Task: estimate the HSE06+rVV10 on r²SCAN+rVV10 geometries result for one Zr atom on free-standing pristine monolayer GaSe (where it lands, in a periodic sheet of 64 atoms).
Answer: absolute HOMO level on the vacuum scale, atom side -6.02 eV and LUMO level, with the atom-side vacuum level as zero -4.03 eV